Calculated properties

Formula & Space group & Case & Functional & Remark & Substitution energy [eV] \\
\hline
γ-WO$_{3}$ & - & Zr$_{\mathrm{W}}$ (site 2 of 2), 1 out of 8 & PBEsol & doubtful & 0.91 \\
argutite (GeO$_{2}$) & - & P$_{\mathrm{Ge}}$, 1 out of 16 & r2SCAN & - & 1.91 \\
beta-InSe & - & Al$_{\mathrm{Se}}$, 1 out of 16 & optB86b-vdW & doubtful: it includes the strain energy of another functional's geometry & 3.03 \\
RhRuMgSi & #216 & Ga$_{\mathrm{Si}}$, 1 out of 8 & PET-OMAD-S (machine-learned potential) & - & 0.88 \\
CuPSe & #62 & Ni$_{\mathrm{Cu}}$, 1 out of 8 & PET-OMat-S (machine-learned potential) & - & 0.09 \\
Pt$_{2}$SSe$_{2}$Te & #8 & N$_{\mathrm{S}}$ (site 1 of 2), 1 out of 6 & r2SCAN+D3(BJ) & - & 3.82 \\
TaLaBa$_{2}$O$_{6}$ & #148 & Ac$_{\mathrm{Ba}}$, 1 out of 8 & SOGGA & - & 0.58 \\
Sn$_{3}$Si$_{3}$N$_{8}$ & #5 & Ga$_{\mathrm{Si}}$ (site 2 of 2), 1 out of 6 & HSE06 & doubtful: it includes the strain energy of another functional's geometry & 2.71 \\
KCl$_{3}$ & #2 & I$_{\mathrm{Cl}}$ (4-fold site), 1 out of 24 & r2SCAN & - & -0.40 \\
In$_{2}$YKCl$_{6}$ & #146 & Sr$_{\mathrm{Y}}$, 1 out of 4 & PBEsol & - & 1.41 \\
TaMoN & P4/nmm & Na substituting for Ta, 1 in 8 & PET-OMat-S (machine-learned potential) & - & 1.96 \\
IrO2 & Pa-3 & Se substituting for O, 1 in 16 & HSE06 & - & 2.68 \\
YPd5Al & P4/mmm & Ni substituting for Pd (12-fold site), 1 in 20 & HSE06 & - & 1.34 \\
face-centered cubic Ag & - & Pb$_{\mathrm{Ag}}$, 1 out of 27 & PBEsol & doubtful & 0.37 \\
WAl$_{2}$O$_{6}$ & #136 & vanadium incorporated on the W sublattice, 1 out of 4 & BEEF-vdW & doubtful: it includes the strain energy of another functional's geometry & 1.61 \\
WNb$_{4}$TiC$_{4}$ & #2 & Sc$_{\mathrm{Ti}}$, 1 out of 4 & HSE06 & - & 0.37 \\
Ti$_{5}$ScN$_{6}$ & #12 & S$_{\mathrm{N}}$ (site 2 of 2), 1 out of 24 & PET-OMat-S (machine-learned potential) & - & 2.49 \\
6H-SiC & #186 & Ge$_{\mathrm{C}}$ (site 3 of 3), 1 out of 24 & SevenNet-l3i5 (machine-learned potential) & - & 3.56 \\
NbS & #164 & Cd$_{\mathrm{Nb}}$, 1 out of 18 & PBEsol & - & 2.64 \\
perovskite TaKO$_{3}$ & - & Pb$_{\mathrm{K}}$, 1 out of 8 & PBEsol & doubtful & 2.26 \\
BiLa$_{3}$O & #166 & F$_{\mathrm{O}}$, 1 out of 7 & SevenNet-l3i5 (machine-learned potential) & - & 0.62 \\
NbSc$_{2}$Si$_{2}$ & #127 & W$_{\mathrm{Sc}}$, 1 out of 12 & r2SCAN & - & 1.01 \\
phi-Al$_{10}$Mn$_{3}$ & - & Co$_{\mathrm{Al}}$ (12-fold site), 1 out of 20 & HSE06 & doubtful & -0.73 \\
Ga$_{2}$SbBi & #115 & Ge$_{\mathrm{Bi}}$, 1 out of 8 & LDA & doubtful: it includes the strain energy of another functional's geometry & -0.07 \\
scheelite-type MoSrO$_{4}$ & #88 & Ta$_{\mathrm{Mo}}$, 1 out of 4 & PBEsol & - & 0.23 \\
CdSr$_{2}$AsSb & #36 & Si$_{\mathrm{Sb}}$, 1 out of 6 & HSE06 & doubtful & 2.41 \\
Al$_{2}$Ru & #70 & Ga$_{\mathrm{Al}}$, 1 out of 32 & PBEsol & - & 0.33 \\
WMn2 & Fd-3m & Cr substituting for Mn, 1 in 16 & PET-OMat-S (machine-learned potential) & - & 0.21 \\
SnPb$_{3}$S$_{4}$ & #6 & Sb$_{\mathrm{Sn}}$, 1 out of 4 & rVV10 & doubtful & 1.06 \\
AlPd & #198 & As$_{\mathrm{Pd}}$, 1 out of 16 & N12 & doubtful & 2.34 \\
CaIrO3-type MgGeO$_{3}$ & - & Pb$_{\mathrm{Mg}}$, 1 out of 6 & PBEsol & - & 5.24 \\
Ni$_{3}$CoSi$_{8}$ & #69 & As$_{\mathrm{Si}}$, 1 out of 16 & r2SCAN & - & 1.21 \\